| compound | case | method | remark | result |
|---|---|---|---|---|
| atomic Co adlayer on Si-terminated CoSi$_{2}$(111) | lateral cell area: 1.12 nm² | optB88-vdW//rev-vdW-DF2 | not checked against measurements | mean energy of formation per adsorbate from Co(s) at 0.9 per nm² -0.21 eV; mean energy of formation per adsorbate from Co(s) at 2.7 per nm² -0.09 eV; mean energy of formation per adsorbate from Co(s) at 5.4 per nm² 0.02 eV; mean energy of formation per adsorbate from Co(s) at 8.1 per nm² 0.13 eV |
| Si-terminated C49-TiSi$_{2}$(021) (unit cell with a < c < b) with an adsorbed layer of OH | lateral cell area: 1.36 nm² | r2SCAN+rVV10//rev-vdW-DF2 | not checked against measurements; the surface itself rearranges; may be far too high, as forms that rebuild the surface were set aside | adsorbate formation energy averaged over the layer, 13.3 nm⁻², with chemical potentials set by H$_{2}$O(g) and H$_{2}$(g) -1.21 eV |
| CH$_{3}$O overlayer on NiSi(010) (mixed Ni/Si termination, b < a < c) | lateral cell area: 1.16 nm² | optB88-vdW//rev-vdW-DF2 | not checked against measurements; the surface itself rearranges; at best metastable in rev-vdW-DF2; may be far too high, as forms that rebuild the surface were set aside | integral formation energy per adsorbate at 11.3 nm⁻² coverage, vs. CH$_{4}$(g), H$_{2}$O(g) and H$_{2}$(g) 0.45 eV; integral formation energy per adsorbate at 12.1 nm⁻² coverage, vs. CH$_{4}$(g), H$_{2}$O(g) and H$_{2}$(g) 0.73 eV |
| adlayer of MoCp on Si-terminated hexagonal MoSi2(10-11) | lateral cell area: 1.78 nm² | RPBE//rev-vdW-DF2 | not checked against measurements; the surface itself rearranges; at best metastable in rev-vdW-DF2; may be far too high, as forms that rebuild the surface were set aside | average formation energy per adsorbate with respect to solid Mo, CH$_{4}$ gas and H$_{2}$ gas, 5.6 adsorbates/nm² 7.66 eV |
| H adlayer on the mixed Al/Co-terminated CoAl(110) surface | lateral cell area: 0.91 nm² | optB88-vdW//rev-vdW-DF2 | not checked against measurements | mean reaction energy per adsorbate for forming the adlayer from H$_{2}$(g), at 17.6 nm⁻² -0.42 eV; mean reaction energy per adsorbate for forming the adlayer from H$_{2}$(g), at 19.7 nm⁻² -0.34 eV; mean reaction energy per adsorbate for forming the adlayer from H$_{2}$(g), at 21.9 nm⁻² -0.25 eV; mean reaction energy per adsorbate for forming the adlayer from H$_{2}$(g), at 23.0 nm⁻² -0.21 eV |
| nitrogen adlayer on TiN(100) with mixed N/Ti termination | lateral cell area: 1.07 nm² | rev-vdW-DF2 | not checked against measurements; the surface itself rearranges | mean reaction energy per adsorbate for forming the adlayer from N$_{2}$(g), at 3.7 nm⁻² 1.00 eV; mean reaction energy per adsorbate for forming the adlayer from N$_{2}$(g), at 5.6 nm⁻² 1.06 eV; mean reaction energy per adsorbate for forming the adlayer from N$_{2}$(g), at 7.5 nm⁻² 1.09 eV; mean reaction energy per adsorbate for forming the adlayer from N$_{2}$(g), at 9.3 nm⁻² 1.10 eV; mean reaction energy per adsorbate for forming the adlayer from N$_{2}$(g), at 11.2 nm⁻² 1.14 eV |
| an adlayer of CHC on Si-terminated HfSi(210) (axes b < c < a) | 1.07 nm² cell | r2SCAN+rVV10//rev-vdW-DF2 | not checked against measurements; at best metastable in rev-vdW-DF2; a forced packing, past saturation | adsorbate formation energy averaged over the layer, 9.4 nm⁻², with chemical potentials set by CH$_{4}$(g) and H$_{2}$(g) 4.10 eV |
| CH$_{3}$O adlayer on the Mo(110) surface | lateral cell area: 1.12 nm² | r2SCAN+rVV10//rev-vdW-DF2 | - | integral formation energy per adsorbate at 0.9 nm⁻² coverage, vs. CH$_{4}$(g), H$_{2}$O(g) and H$_{2}$(g) -0.57 eV; integral formation energy per adsorbate at 3.6 nm⁻² coverage, vs. CH$_{4}$(g), H$_{2}$O(g) and H$_{2}$(g) -0.57 eV; integral formation energy per adsorbate at 5.3 nm⁻² coverage, vs. CH$_{4}$(g), H$_{2}$O(g) and H$_{2}$(g) -0.48 eV; integral formation energy per adsorbate at 7.1 nm⁻² coverage, vs. CH$_{4}$(g), H$_{2}$O(g) and H$_{2}$(g) -0.33 eV; integral formation energy per adsorbate at 8.9 nm⁻² coverage, vs. CH$_{4}$(g), H$_{2}$O(g) and H$_{2}$(g) -0.19 eV; integral formation energy per adsorbate at 10.7 nm⁻² coverage, vs. CH$_{4}$(g), H$_{2}$O(g) and H$_{2}$(g) 0.04 eV |
| an adlayer of CN on N-terminated ε-TaN(10-11) | 1.12 nm² cell | rev-vdW-DF2 | not checked against measurements; lies above a mixture of thinner and denser layers in rev-vdW-DF2 | integral formation energy per adsorbate at 8.9 nm⁻² coverage, vs. CH$_{4}$(g), NH$_{3}$(g) and H$_{2}$(g) 2.22 eV |
| adlayer of ZrCp on Si-terminated ZrSi2(021) (axes c < a < b) | lateral cell area: 1.53 nm² | rev-vdW-DF2 | not checked against measurements; lies above a mixture of thinner and denser layers in rev-vdW-DF2 | average formation energy per adsorbate with respect to solid Zr, CH$_{4}$ gas and H$_{2}$ gas, 4.6 adsorbates/nm² 3.92 eV |
| layer of adsorbed C2H5C5H4 on a Ru(10$\bar{1}$1) slab | lateral cell area: 0.93 nm² | r2SCAN+rVV10//rev-vdW-DF2 | not checked against measurements | adsorbate formation energy averaged over the layer, 1.1 nm⁻², with chemical potentials set by CH$_{4}$(g) and H$_{2}$(g) 4.73 eV; adsorbate formation energy averaged over the layer, 2.2 nm⁻², with chemical potentials set by CH$_{4}$(g) and H$_{2}$(g) 5.14 eV; adsorbate formation energy averaged over the layer, 3.2 nm⁻², with chemical potentials set by CH$_{4}$(g) and H$_{2}$(g) 5.58 eV |
| an adlayer of CH3O on Si-terminated IrSi(011) (axes b < a < c) | 1.57 nm² cell | RPBE//rev-vdW-DF2 | not checked against measurements; the surface itself rearranges | integral formation energy per adsorbate at 6.4 nm⁻² coverage, vs. CH$_{4}$(g), H$_{2}$O(g) and H$_{2}$(g) 0.75 eV; integral formation energy per adsorbate at 7.6 nm⁻² coverage, vs. CH$_{4}$(g), H$_{2}$O(g) and H$_{2}$(g) 1.03 eV; integral formation energy per adsorbate at 8.9 nm⁻² coverage, vs. CH$_{4}$(g), H$_{2}$O(g) and H$_{2}$(g) 1.23 eV; integral formation energy per adsorbate at 10.2 nm⁻² coverage, vs. CH$_{4}$(g), H$_{2}$O(g) and H$_{2}$(g) 1.44 eV |